rhombohedral Ni3MgO7 (R-3), temperature: 300 | DFT-HSE06 | lattice thermal conductivity along c at 300 K by the Boltzmann equation in HSE06 10.45 W/(m K)
monoclinic Ac2O4 (C2/m), temperature: 300 | DFT-HSE06 | lattice thermal conductivity along c at 300 K by the Boltzmann equation in HSE06 6.09 W/(m K)
MgZnO2 (P3m1), temperature: 300 | DFT-HSE06 | lattice thermal conductivity along c at 300 K by the Boltzmann equation in HSE06 38.64 W/(m K)
rhombohedral AlBeAsPo (R3m), temperature: 300 | DFT-HSE06 | lattice thermal conductivity along c at 300 K by the Boltzmann equation in HSE06 36.86 W/(m K)
monoclinic Al2Ga2GeO8 (C2/m), temperature: 300 | DFT-HSE06 | lattice thermal conductivity along c at 300 K by the Boltzmann equation in HSE06 17.17 W/(m K) | rise in the lattice thermal conductivity in HSE06 at 300 K with one isotope of each element 1.9 %
monoclinic BeNa2K2P2 (C2/m), temperature: 300 | DFT-HSE06 | lattice thermal conductivity along c at 300 K by the Boltzmann equation in HSE06 1.75 W/(m K)
InGa3As4 (P-43m), temperature: 300 | DFT-HSE06 | lattice thermal conductivity along c at 300 K by the Boltzmann equation in HSE06 25.30 W/(m K)
BAs (P63mc), temperature: 300 | DFT-HSE06 | lattice thermal conductivity along c at 300 K by the Boltzmann equation in HSE06 694.85 W/(m K); vs measured: BAs (zincblende, F-43m): thermal conductivity 1180 W/(m K) (single crystal, 298 K, isotopically pure 11B, highest of many spots, time-domain thermoreflectance)